First-principles data

TbRhIn (space group P-62m, No. 189); DFT (r2SCAN) (remark: 4f moments left out); net magnetic moment: 0.0 μB/atom
potassium iodate (space group Pc, No. 7); DFT (r2SCAN); net magnetic moment: 0.0 μB/atom